Computed values

When rock-salt TiN [Fm-3m] is calculated with DFT (PBEsol), the EPC constant λ is 0.672 and the conduction-electron mean free path at 300 K is 4.340 nm.
We ran r2SCAN meta-GGA on bcc V (remark: doubtful) and found that its EPC constant λ is 2.123 and its conduction-electron mean free path at 300 K is 1.253 nm. Experimentally, V (Im-3m) has an electron–phonon coupling constant of 0.6 (bcc).
When L12 ScAl3 [Pm-3m] is calculated with DFT (PBEsol), the EPC constant λ is 0.193 and the conduction-electron mean free path at 300 K is 22.21 nm.
When C15 LaMg2 [Fd-3m] is calculated with r2SCAN meta-GGA, the EPC constant λ is 0.530 and the conduction-electron mean free path at 300 K is 3.779 nm.
When B33 NiTi [Cmcm] is calculated with DFT (PBEsol), the EPC constant λ is 0.233 and the conduction-electron mean free path at 300 K is 7.290 nm.
We ran DFT (PBEsol) on hexagonal B2Mg (-1.5% uniaxial strain along [11-20]) (remark: doubtful) and found that its EPC constant λ is 0.590. Measurements on unstrained B2Mg (P6/mmm) find an electron–phonon coupling constant of 0.9 (by McMillan's formula, from measured Tc and average phonon energy, mu* = 0.1 assumed).
When Nb [Im-3m] is calculated with r2SCAN meta-GGA, the EPC constant λ is 1.580 and the conduction-electron mean free path at 300 K is 2.385 nm. In the lab, it shows an electron–phonon coupling constant of 0.98 (tunnelling).
We ran DFT (PBEsol) on W [Im-3m] and found that its EPC constant λ is 0.299 and its conduction-electron mean free path at 300 K is 17.08 nm. In the lab, it shows an electron–phonon coupling constant of 0.28 (by McMillan's formula).
We ran DFT (PBEsol) on L12 Pd3Ti [Pm-3m] and found that its EPC constant λ is 0.067 and its conduction-electron mean free path at 300 K is 43.47 nm.
We ran DFT (PBEsol) on IrNb3 [Pm-3n] and found that its EPC constant λ is 0.667 and its conduction-electron mean free path at 300 K is 3.868 nm.
When fluorite-type AuGa2 is calculated with r2SCAN meta-GGA, the EPC constant λ is 0.569 and the conduction-electron mean free path at 300 K is 11.04 nm. Experimentally, it has an electron–phonon coupling constant of 0.442 (fluorite, single crystal, by McMillan's formula, from measured Tc, assuming mu* = 0.1).
When MoW [Cmmm] is calculated with DFT (PBEsol), the EPC constant λ is 0.344 and the conduction-electron mean free path at 300 K is 14.97 nm.